First-principles data

formula & system & method & remark & ²⁷Al quadrupolar coupling constant [MHz] & spin density integrated over the atom's Voronoi cell [electrons] \\
\hline
Al1 N1 & potassium-on-aluminum substitution, charge +1, spin 3/2, about C3v symmetry, nucleus: Al with 4 N at 1.88 to 1.90 Å, 3.25 Å from the atom with the most spin, mean of 3 alike & PBEsol on HSE06 geometries & a state with opposed spins is lower; the ground state is unsure & 1.77 & 0.000 \\